Calculated properties

1. Si(100)-(2×1) passivated with one Cl per dimer atom (two per dimer), etch step (*Ge)SiCl3 + Cl(g) → *Ge• + SiCl4(g) (Cl• breaking the last Si-Ge back bond, from the Si side; once the site has reacted with 2 Cl2; Ge in place of two of the site's Si neighbours), surface unit cell of 1.18 nm²: transition-state theory on r2SCAN+rVV10 (remark: this method missed its lab check on barriers; includes the strain of a crowded layer; semilocal DFT tends to lower or remove radicals' barriers) log10 of the rate constant of crossing the barrier in s⁻¹ (from the adsorbed state, 25 °C) 5.9, log10 of the rate constant of crossing the barrier in s⁻¹ (from the adsorbed state, 250 °C) 8.8, log10 of the rate constant of crossing the barrier in s⁻¹ (from the adsorbed state, 600 °C) 10.3
2. H-terminated Si(001)-(2×1) except at the reaction site, reaction AsH2C(CH3)3(g) → AsHC(CH3)3* + H* (dissociative adsorption) at the two atoms of one dimer (bare Ge and bare Ge), surface cell area 2.36 nm²: transition-state theory on RPBE//r2SCAN+rVV10 (remark: r2SCAN+rVV10 missed its lab check on barriers) log10 of the rate constant of crossing the barrier in s⁻¹ (from the adsorbed state, 400 °C) 8.8, log10 of the rate constant of crossing the barrier in s⁻¹ (from the adsorbed state, 600 °C) 9.7
3. amorphous SiO2 with 4.1 OH per nm², etch step (*O)3SiF + HF(g) + iPrOH(g) → (*O)2SiF2 + *OH + CH3(CH(CH3)(OH))(g) (HF breaking the Si-O back bond, with iPrOH as the proton's relay), at the Si that starts bonded to F at 1.58, O at 1.60, O at 1.61 and O at 1.63 Å, whose 1.61 Å bond breaks, 1.45 nm² cell: transition-state theory on HSE06-D3(BJ)//r2SCAN+rVV10 with a ωB97M-V cluster correction (remark: r2SCAN+rVV10 missed its lab check on barriers; one patch of a glass that a learned potential made; one site of one small amorphous model; the reference surface relaxed to a lower form; the surface is metastable, as it has a lower form) log10 of the rate constant of crossing the barrier in s⁻¹ (from the adsorbed state, 25 °C) -2.7, log10 of the rate constant of crossing the barrier in s⁻¹ (from the adsorbed state, 250 °C) 3.6, log10 of the rate constant of crossing the barrier in s⁻¹ (from the adsorbed state, 600 °C) 7.0
4. bare anatase TiO2(101), etch step *OH + *OH → *O + H2O(g) (H2O forming from OH and a neighbouring OH; once the site has reacted with 2 HF), surface unit cell of 1.16 nm²: transition-state theory on ωB97M-V//r2SCAN+rVV10 (remark: not checked against measurements; the initial surface may have a lower form; the products lie above the transition state) log10 of the rate constant of crossing the barrier in s⁻¹ (25 °C) -0.4, log10 of the rate constant of crossing the barrier in s⁻¹ (250 °C) 4.9, log10 of the rate constant of crossing the barrier in s⁻¹ (600 °C) 7.7
5. otherwise clean Ge(001)-2×1, reaction SiH2* → SiH* + H* (decomposition of an adsorbed fragment; the group's H moves to a surface Ge atom that is two bonds from its site) bridging the two atoms of one dimer (Ge and Ge), 2.56 nm² cell: transition-state theory on HSE06-D3(BJ)//r2SCAN+rVV10 (remark: r2SCAN+rVV10 missed its lab check on barriers) log10 of the rate constant of crossing the barrier in s⁻¹ (300 °C) 0.6, log10 of the rate constant of crossing the barrier in s⁻¹ (400 °C) 2.4, log10 of the rate constant of crossing the barrier in s⁻¹ (500 °C) 3.8
6. otherwise H-covered 4H-SiC(0001), reaction BH2* → BH* + H* (decomposition of an adsorbed fragment; the group's H moves to a surface Si atom that is two bonds from its site) at two neighbouring top atoms (Si-BH2 and bare Si), 0.98 nm² cell: transition-state theory on r2SCAN+rVV10 (remark: this method missed its lab check on barriers) log10 of the rate constant of crossing the barrier in s⁻¹ (1100 °C) 10.4, log10 of the rate constant of crossing the barrier in s⁻¹ (1350 °C) 10.7, log10 of the rate constant of crossing the barrier in s⁻¹ (1600 °C) 10.9
7. β-Si3N4(10-10) terminated with 4.5 NH2 and 4.5 NH groups per nm², reaction NH2* + aniline → NHPh* + NH3 (surface group's replacement), 1.32 nm² surface cell: transition-state theory on HSE06-D3(BJ)//r2SCAN+rVV10 with a ωB97M-V cluster correction (remark: not checked against measurements) log10 of the rate constant of crossing the barrier in s⁻¹ (from the adsorbed state, 100 °C) -11.1, log10 of the rate constant of crossing the barrier in s⁻¹ (from the adsorbed state, 200 °C) -6.0, log10 of the rate constant of crossing the barrier in s⁻¹ (from the adsorbed state, 300 °C) -2.7, log10 of the rate constant of crossing the barrier in s⁻¹ (from the adsorbed state, 400 °C) -0.3